DFT results

Crystal & Space group & Case & Functional & Remark & Result \\
\hline
NbTaAsP & Pmm2 & +1.5% (001) biaxial strain & r²SCAN & - & ΔE vs. the undeformed cell 8.338 meV/atom; average in-plane stress (tensile positive) 5.451 GPa \\
GeSi5 & C2/m & -1.5% uniaxial strain along [001], other dimensions held & GGA-PBE & - & ΔE vs. the undeformed cell 3.005 meV/atom; longitudinal stress in uniaxial tension (+) or compression (−) -3.106 GPa \\
NbSiC2 & P3m1 & +1% uniaxial strain along [11-20] & PET-OMAD-S (machine-learned potential) & - & ΔE vs. the undeformed cell 1.060 meV/atom; longitudinal stress in uniaxial tension (+) or compression (−) 2.732 GPa \\
ordered Sn0.125Si0.375Ge0.5 & P-4m2 & +0.8% axial strain in the [001] direction & GGA-PBE & - & ΔE vs. the undeformed cell 0.428 meV/atom; longitudinal stress in uniaxial tension (+) or compression (−) 0.732 GPa \\
WS3 & Pm-3m & -2.4% biaxial strain in the (111) plane & rev-vdW-DF2 & doubtful & ΔE vs. the undeformed cell 10.85 meV/atom \\
Sc2YN3 & P-3m1 & -0.5% (0001) biaxial strain & SevenNet-l3i5 (machine-learned potential) & - & ΔE vs. the undeformed cell 0.778 meV/atom; average in-plane stress (tensile positive) -1.968 GPa \\
MgAl2S4 & Pnma & +2.25% biaxial strain in the (010) plane, other dimensions held & PET-OMat-S+D3(BJ) (machine-learned potential) & - & ΔE vs. the undeformed cell 10.06 meV/atom; average in-plane stress (tensile positive) 3.639 GPa \\
WSSe & P-3m1 & -1% (0001) biaxial strain & PET-MAD-S 1.6+D3(BJ) (machine-learned potential) & - & ΔE vs. the undeformed cell 3.312 meV/atom; average in-plane stress (tensile positive) -2.776 GPa \\
wurtzite BP & P63mc & -2% biaxial strain in the (0001) plane & GFN1-xTB (tight binding) & - & ΔE vs. the undeformed cell 13.44 meV/atom; average in-plane stress (tensile positive) -9.334 GPa \\
GaInCu2O4 & Pmma & +1.5% axial strain in the [001] direction & GGA-PBE & - & ΔE vs. the undeformed cell 1.310 meV/atom; longitudinal stress in uniaxial tension (+) or compression (−) 2.278 GPa \\
ordered Hg0.5Zn0.5O & Cmmm & +1.2% axial strain in the [100] direction & LDA & - & ΔE vs. the undeformed cell 0.361 meV/atom; longitudinal stress in uniaxial tension (+) or compression (−) 0.783 GPa \\
TiZrMn2O6 & R3 & +0.75% (0001) biaxial strain & revPBE & doubtful: it includes the strain energy of another functional's geometry & ΔE vs. the undeformed cell -9.053 meV/atom \\
ordered SnS0.8Se0.2 & Immm & -2% (001) biaxial strain & LDA & - & ΔE vs. the undeformed cell 7.408 meV/atom; average in-plane stress (tensile positive) -2.575 GPa \\
B2 rubidium chloride & - & -1% (110) biaxial strain & GGA-PBEsol & - & ΔE vs. the undeformed cell 0.872 meV/atom; average in-plane stress (tensile positive) -0.416 GPa \\
rutile tin dioxide & P42/mnm & -1% (110) biaxial strain & r²SCAN & - & ΔE vs. the undeformed cell 4.274 meV/atom; average in-plane stress (tensile positive) -5.789 GPa \\
Al2InSc2N5 & Immm & +3% axial strain in the [100] direction & PET-OMat-S (machine-learned potential) & - & ΔE vs. the undeformed cell 10.74 meV/atom; longitudinal stress in uniaxial tension (+) or compression (−) 10.39 GPa \\
σ-nickel pyrophosphate & P21/c & +2% (001) biaxial strain & PET-OMat-S (machine-learned potential) & not the ground state & ΔE vs. the undeformed cell 4.712 meV/atom; average in-plane stress (tensile positive) 3.308 GPa \\
kesterite-type CZTS & - & -2.25% axial strain in the [001] direction & SevenNet-0 (machine-learned potential) & - & ΔE vs. the undeformed cell 1.261 meV/atom; longitudinal stress in uniaxial tension (+) or compression (−) -0.849 GPa \\
Al2NP & P3m1 & -0.5% biaxial strain in the (0001) plane & SevenNet-l3i5 (machine-learned potential) & - & ΔE vs. the undeformed cell 0.478 meV/atom; average in-plane stress (tensile positive) -1.048 GPa \\
CeB3C3 & R3m & -1.5% (0001) biaxial strain & CHGNet 0.3.0 (machine-learned potential) & doubtful: it relaxed to a cell whose proportions differ from the given one's by over 8% & ΔE vs. the undeformed cell 1.210 meV/atom; average in-plane stress (tensile positive) -1.344 GPa \\
ReMo2 & Fmmm & +2% (001) biaxial strain & PET-OMat-S (machine-learned potential) & - & ΔE vs. the undeformed cell 15.28 meV/atom; average in-plane stress (tensile positive) 7.593 GPa \\
CuPt-ordered InP0.5As0.5 & - & +3% biaxial (0001) strain at constant perpendicular cell length & PET-OMAD-S+D3(BJ) (machine-learned potential) & - & ΔE vs. the undeformed cell 21.23 meV/atom; average in-plane stress (tensile positive) 4.026 GPa \\
B19 IrW & - & [001], [010] shear strain component = +3.38% & PET-OMAD-S (machine-learned potential) & - & ΔE vs. the undeformed cell 7.670 meV/atom; shear stress σ_s 4.993 GPa \\
MoSSe & - & 2D sheet, biaxial strain ε_∥ = -2% & GGA-PBE & - & ΔE vs. the undeformed cell 12.02 meV/atom; mean in-plane 2D stress (positive = tensile) -3.277 N/m \\
ordered Sn0.5Ge1.5Pb & I-4m2 & +4.5% axial strain in the [100] direction & PET-MAD-S 1.6 (machine-learned potential) & - & ΔE vs. the undeformed cell 10.93 meV/atom; longitudinal stress in uniaxial tension (+) or compression (−) 2.573 GPa \\
LuNaO2 & I41/amd & +0.75% (001) biaxial strain & optB88-vdW & - & ΔE vs. the undeformed cell 1.240 meV/atom; average in-plane stress (tensile positive) 2.030 GPa \\
hcp cobalt & P63/mmc & +1.6% biaxial (0001) strain at constant perpendicular cell length & GGA-PBE & doubtful & ΔE vs. the undeformed cell 8.920 meV/atom \\
ZnPbSSe & P3m1 & +3% axial strain in the [0001] direction & rev-vdW-DF2 & - & ΔE vs. the undeformed cell 0.553 meV/atom; longitudinal stress in uniaxial tension (+) or compression (−) 0.371 GPa \\
wurtzite AlN & P63mc & -0.75% uniaxial strain along [11-20] & GGA-PBEsol & - & ΔE vs. the undeformed cell 0.635 meV/atom; longitudinal stress in uniaxial tension (+) or compression (−) -2.332 GPa \\
InSc2YN4 & Pmm2 & +1% (001) biaxial strain & PET-OMAD-S (machine-learned potential) & - & ΔE vs. the undeformed cell 2.896 meV/atom; average in-plane stress (tensile positive) 3.729 GPa \\
ordered Zr0.5Ti0.5O2 & Pmn21 & +0.8% (010) biaxial strain & GGA-PBEsol & - & ΔE vs. the undeformed cell 1.165 meV/atom; average in-plane stress (tensile positive) 1.380 GPa \\
gamma-lithium phosphate & - & -3% biaxial (001) strain at constant perpendicular cell length & MACE-MPA-0 (machine-learned potential) & - & ΔE vs. the undeformed cell 11.13 meV/atom; average in-plane stress (tensile positive) -6.237 GPa \\